Q: What does rSCAN give for TaTi4CN4 (P3m1, #156)?
A: The near-Fermi-level density of states (DOS, window half-width ≈ 0.2 eV) is 0.341 states/eV per atom, the spin polarization ratio near the Fermi energy is 31.02 % and the max. atomic spin moment ms is 0.687 μB.